Computed values

Calculations on orthorhombic Ni3 Si8 V1 in Cmmm with r2SCAN yield a volume of 14 Å³ per atom.